Formula	System	Method	Remark	Minimum Ti-Ti distance across the vacant site [Å]
V_N in a TiN(001)/a-ZrO2/TiN(001) stack with 5.2 extra O atoms per nm²	outermost electrode layer at interface 1, site coordinated by 5 Ti, 8.6×10¹³ cm⁻²	DFT-r2SCAN	one site in one model; the defect moves or rebonds away from this site; includes another atom's leaving its site	3.07